Calculated properties

## Zn$_3$Ba$_4$ (space group I4/mmm)
r2SCAN+rVV10 results
volume: 38.7 Å³/atom

## C$_{18}$H$_{28}$N$_4$O$_2$S$_2$Si (space group P$\bar{1}$)
r2SCAN + SOC results
r2SCAN gap with the coupling: 3.13 eV

## PtCaBaO$_3$ (space group C2/m)
DFT-r2SCAN results
mean electron effective mass: 0.44 m_e

## LiNp2I8 (space group P-1), 237Np Mössbauer spectrum
r2SCAN+rVV10 results
isomer shift against NpAl2 (Np): 13 mm/s

## Cu$_2$SrP$_4$ (space group I4/mmm)
DFT-r2SCAN results
interband ε2 (0.5 eV): 23
interband ε2 (0.75 eV): 17
interband ε2 (1 eV): 14
interband ε2 (1.25 eV): 12
interband ε2 (1.5 eV): 10
interband ε2 (2 eV): 6.7

## AuCaF$_4$ (space group I4/mcm)
DFT-r2SCAN results
electron mass (along c): 19 m_e

## Ga$_5$Pt$_3$Ge (space group C2/c)
DFT-r2SCAN results
resistivity times mean free path along worst axis: 12.2 ×10⁻¹⁶ Ω m²

## Sn$_2$PdRhLa (space group P2$_1$/m)
DFT-r2SCAN results
field gradient Vzz (La): 4.41 ×10²¹ V/m²
field gradient's asymmetry (La): 0.18
quadrupole coupling size (La): 22.0 MHz
highest NQR line (La): 4.70 MHz
field gradient Vzz (Rh): 0.37 ×10²¹ V/m²
field gradient's asymmetry (Rh): 0.77

## C6H2O2Br4 (space group P21/c)
r2SCAN+rVV10 results
mean electron effective mass: 0.97 m_e

## ZnRu$_5$Zr$_2$Si$_2$ (space group P4/mbm)
DFT-r2SCAN results
remark: elastically unstable
density: 8.97 g/cm³

## Nb₆MnRh (space group Pm-3, no. 200)
DFT-r2SCAN results
volume: 17.1 Å³/atom

## MgCrCl4 (space group C2/c)
DFT-HSE06 results
theoretical band gap: 3.33 eV